{"formula": "rutile TiO₂ supercell (8 formula units) with 1 Sc and 1 Sb substituting for Ti atoms", "case": "lowest arrangement found, stress-free, space group C2/m, the ideal rutile cell's axes a ≤ b, single domain at 0 K and fixed strain", "xc": "PBEsol", "remark": "the same calculation in r2SCAN+rVV10 missed its lab check; undoped rutile TiO2 comes out much too soft", "mean static dielectric constant ε_0": 137, "static relative permittivity along the a axis": 76.5, "static κ along the b axis": 76.5, "static permittivity ε_c": 259}
{"formula": "CoSi₂(110) slab with one B atom substituted at the Co site 1.9 Å below its Co/Si-terminated surface", "xc": "RPBE on rescaled rev-vdW-DF2 geometries", "remark": "the same calculation in rev-vdW-DF2 missed its lab check on pure metals", "B_Co defect formation energy with chemical potentials from gas-phase BH₃ minus 3/2 H₂ for B and the ferromagnetic elemental solid for Co [eV]": 0.57, "segregation energy relative to the equivalent site 3.8 Å below the surface (negative if this site is favored) [eV]": -0.25}